Simulation summary

| Crystal | Symmetry | Case | Functional | Result |
|---|---|---|---|---|
| K2GeSe3 | P-1 | (101) face | the study of adsorption in HSE06 (starting from r2SCAN's structures) | energy of carbon adsorption with the Heyd–Scuseria–Ernzerhof (HSE06) functional 5.06 eV |
| MgPd2In3 | Cmcm | (001) face | the study of adsorption in HSE06 (starting from r2SCAN's structures) | energy of carbon adsorption with the Heyd–Scuseria–Ernzerhof (HSE06) functional 4.761 eV; adsorption energy E_ads of CH3 calculated with the HSE06 hybrid functional 0.84 eV; HSE06 adsorption energy of C relative to that of CH3 3.92 eV |
| Ni2B (dinickel boride) | I4/mcm | (211) face | the study of adsorption in HSE06 (starting from r2SCAN's structures) | energy of carbon adsorption with the Heyd–Scuseria–Ernzerhof (HSE06) functional 2.319 eV; adsorption energy E_ads of CH3 calculated with the HSE06 hybrid functional 0.32 eV; HSE06 adsorption energy of C relative to that of CH3 2.00 eV |
| Pd6Se | Pnma | (100) surface | the study of adsorption in HSE06 (starting from r2SCAN's structures) | energy of carbon adsorption with the Heyd–Scuseria–Ernzerhof (HSE06) functional 1.014 eV |
| WNi2 | Immm | (110) face | the study of adsorption in HSE06 (starting from r2SCAN's structures) | energy of carbon adsorption with the Heyd–Scuseria–Ernzerhof (HSE06) functional 2.091 eV; adsorption energy E_ads of CH3 calculated with the HSE06 hybrid functional 0.02 eV; HSE06 adsorption energy of C relative to that of CH3 2.07 eV |